First-principles data

DFT-HSE06 run on Ba2Pt4InSn [P-3m1] finished: calculated electronic band gap = 0.00 eV
DFT-PBEsol run on LuCd, (110) film, about 13 Å thick, with Hg for the outermost Cd finished: calculated electronic band gap = 0.00 eV
mBEEF run on K2AuBr5 [C2/m] finished: calculated electronic band gap = 1.19 eV
DFT-PBEsol run on Na2PdCl6 [R-3], atomically thin sheet, 3 layers finished: calculated electronic band gap = 1.75 eV
HSEsol run on InGa2AsSb2 [Cm] finished: calculated electronic band gap = 0.25 eV
DD-PBE0 run on LiCd2GaSe4 [I-42m] finished: calculated electronic band gap = 2.34 eV
DFT-HSE06 run on Sc2PtRh7In6 [Pm] finished: calculated electronic band gap = 0.00 eV
PBEsol+D3(BJ) run on tetragonal KBH4(100) surface, 9.3 Å film finished: calculated electronic band gap = 5.84 eV
r²SCAN+D3(BJ) run on TaSe2 [R-3m], atomically thin sheet, 3 layers finished: calculated electronic band gap = 0.00 eV [measured: bulk TaSe2 (2H, P63/mmc): band gap = 0 eV (a metal, no gap)]
HISS run on Hf3SnS8 [P2/m], atomically thin sheet, 1 layer finished: calculated electronic band gap = 2.18 eV
DFT-HSE06 run on Nb2Fe [I4/mmm] finished: calculated electronic band gap = 0.00 eV
HSE03 run on Cs5CuSb2(11-20) surface [R-3m], 6.3 Å film finished: calculated electronic band gap = 0.37 eV
HISS run on W2Cr, (101)-oriented slab, about 12 Å thick ({310} on the underlying cubic axes), with Mo for the outermost W finished: calculated electronic band gap = 0.00 eV
DFT-HSE06 run on ZrTiTe3(010) surface [P2_1/m], 7.6 Å film finished: calculated electronic band gap = 0.35 eV
DFT-r2SCAN run on Fe2Rh6B(111) surface [Fm-3m], 4.5 Å film finished: calculated electronic band gap = 0.00 eV
DFT-r2SCAN run on AgCu6Ga [Amm2] finished: calculated electronic band gap = 0.00 eV